monoclinic Y3Mn2Ni7 [C2/m, No. 12], point defect Co_Mn, 1/6 substitution by hybrid DFT (HSE06) => electronic DOS in a window of about ±0.4 eV centered on the Fermi energy 0.393 states/eV per atom, spin polarization around the Fermi energy -20.73 %, cell spin magnetic moment 24.18 μB, highest spin magnetic moment among all atomic sites 3.829 μB
Ta5Mo4 [P-3m1] by DFT (PBEsol) => electronic DOS in a window of about ±0.4 eV centered on the Fermi energy 0.783 states/eV per atom
tetragonal Pt3Cu2Al3 [P4mm, No. 99] by SOGGA11 => electronic DOS in a window of about ±0.4 eV centered on the Fermi energy 0.379 states/eV per atom
rhombohedral CrTi2NbN4 [R3m, No. 160], point defect N_i⁰, simulation box of 32 atoms by DFT (r2SCAN) => electronic DOS in a window of about ±0.4 eV centered on the Fermi energy 0.354 states/eV per atom, spin polarization around the Fermi energy 10.07 %, highest spin magnetic moment among all atomic sites 2.347 μB
orthorhombic nickel diphosphide [Pnnm, No. 58], point defect Co_Ni, 1/8 substitution by DFT (PBEsol) => electronic DOS in a window of about ±0.4 eV centered on the Fermi energy 0.212 states/eV per atom
Ba3In2Sn3 [Cmcm] by HSE12s => electronic DOS in a window of about ±0.4 eV centered on the Fermi energy 0.299 states/eV per atom
trigonal ordered PtS0.4Se0.6Te [P3m1, No. 156] by r²SCAN+SOC => electronic DOS in a window of about ±0.4 eV centered on the Fermi energy 0.299 states/eV per atom
HfTiF6 [Fm-3m] by TM => electronic DOS in a window of about ±0.4 eV centered on the Fermi energy 0.451 states/eV per atom, spin polarization around the Fermi energy 99.02 %, highest spin magnetic moment among all atomic sites 1.532 μB
rhombohedral RhCu5 [R32, No. 155] by HSE12s => electronic DOS in a window of about ±0.4 eV centered on the Fermi energy 0.293 states/eV per atom
L12 Ni3Fe, point defect Cr_Ni, 1/24 substitution by vdW-DF2 (remark: doubtful) => electronic DOS in a window of about ±0.4 eV centered on the Fermi energy 1.034 states/eV per atom, spin polarization around the Fermi energy -52.25 %, cell spin magnetic moment 32.37 μB, highest spin magnetic moment among all atomic sites 2.731 μB
monoclinic Y2Pt6P [C2/m, No. 12] by WC => electronic DOS in a window of about ±0.4 eV centered on the Fermi energy 0.382 states/eV per atom
Y8GeSe3S3 [R-3m], neutral C interstitial, 30-atom cell by DFT (PBEsol) => electronic DOS in a window of about ±0.4 eV centered on the Fermi energy 0.376 states/eV per atom
hexagonal Mg14InBi [P-6m2, No. 187], point defect Ag_Mg (next to 1 Bi, 1 In and 10 Mg), 1/42 substitution by r²SCAN+rVV10 (remark: doubtful) => electronic DOS in a window of about ±0.4 eV centered on the Fermi energy 0.372 states/eV per atom
NbW2S5Te [Cm], As substituting for S (site 2 of 5), 6.67% As by TASK => electronic DOS in a window of about ±0.4 eV centered on the Fermi energy 0.398 states/eV per atom
orthorhombic Ca6Zn5Sn [Immm, No. 71] by BEEF-vdW => electronic DOS in a window of about ±0.4 eV centered on the Fermi energy 0.589 states/eV per atom
Ni2PO5 [Fddd] by TM => electronic DOS in a window of about ±0.4 eV centered on the Fermi energy 0.209 states/eV per atom, highest spin magnetic moment among all atomic sites 1.315 μB
tetragonal Sc3Ru4Si [P4/mmm, No. 123] by AM05 => electronic DOS in a window of about ±0.4 eV centered on the Fermi energy 0.771 states/eV per atom
rhombohedral Rh3Te8 [R-3, No. 148] by OFR2 => electronic DOS in a window of about ±0.4 eV centered on the Fermi energy 0.338 states/eV per atom
tetragonal Ca2Pd9Bi [P4/mmm, No. 123], point defect Pt_Pd (site 1 of 4), 1/18 substitution by r²SCAN+SOC => electronic DOS in a window of about ±0.4 eV centered on the Fermi energy 0.617 states/eV per atom
tetragonal Ti12AgZn3 [P4/mmm, No. 123], point defect Sn_Zn (site 2 of 2), 1/6 substitution by DFT (r2SCAN) => electronic DOS in a window of about ±0.4 eV centered on the Fermi energy 1.204 states/eV per atom
tetragonal MnIr7 [I4/mmm, No. 139], vanadium incorporated on the manganese sublattice, 1/4 substitution by r²SCAN+rVV10 => electronic DOS in a window of about ±0.4 eV centered on the Fermi energy 0.809 states/eV per atom, spin polarization around the Fermi energy 4.82 %, cell spin magnetic moment 4.142 μB, highest spin magnetic moment among all atomic sites 3.760 μB
tetragonal BaPd2SnSb [P4/nmm, No. 129], point defect v_Sn⁰, simulation box of 30 atoms by DFT (PBEsol) => electronic DOS in a window of about ±0.4 eV centered on the Fermi energy 0.589 states/eV per atom
hexagonal CaPt3Al2 [P6/mmm, No. 191] by HSEsol (remark: doubtful) => electronic DOS in a window of about ±0.4 eV centered on the Fermi energy 0.203 states/eV per atom
tetragonal ScCu2Si2 [I4/mmm, No. 139], point defect v_Cu⁰, simulation box of 25 atoms by DFT (r2SCAN) => electronic DOS in a window of about ±0.4 eV centered on the Fermi energy 0.256 states/eV per atom